Formula; Space group; System; Method; Remark; Average DOS within approximately ±0.4 eV of the Fermi level [states/eV per atom]
LaPdAuSn₂; P1̄, #2; -; HSE06 hybrid DFT; -; 0.357
NbMo₃; Fm3̄m, #225; Mn dopant on a Mo site (Mn_Mo) (next to 8 Mo), 4.17% Mn substitution; vdW-DF3-opt2; -; 0.567
Hf5Te8; C2/m; S substituting for Te (site 1 of 3), 1 in 16; DFT (PBEsol); -; 0.447
ScPd₉Ag₂; P4/mmm, #123; Cu dopant on an Ag site (Cu_Ag), 1 out of 8; r2SCAN meta-GGA; -; 0.813
TiNb5Al2C4; P-3m1; neutral Al-on-C antisite (next to 6 Nb), 48-atom cell; DFT (PBEsol); -; 0.303
Si₈C₇Ge; Amm2, #38; N dopant on a C site (N_C) (site 1 of 4), 1 out of 14; DFT (PBEsol); -; 0.073
CaPt₄P₂; P4₂/mnm, #136; -; DFT (PBEsol); -; 0.451
Ta₃CrAl₂C₂; P3m1, #156; -; DFT-LDA; -; 0.475
Si₅CGe₄; P1, #1; As dopant on a Ge site (As_Ge) (site 4 of 4), 1 out of 12; rMS-RPBEl; -; 0.098
Ag₂MnAlS₄; I4̄, #82; neutral Ag-site vacancy (V_Ag) (site 1 of 2), 32-atom supercell; DFT-LDA; doubtful: the average over energy may be far from the value at the Fermi level itself, and can even change the other way; 0.378
ScNb₂Si₂; P4/mbm, #127; neutral Nb-on-Sc antisite (Nb_Sc), 30-atom supercell; DFT-LDA; doubtful; 0.442
Zr7C2N5; P-1; P substituting for N (site 1 of 3), 1 in 10; DFT-LDA; -; 0.305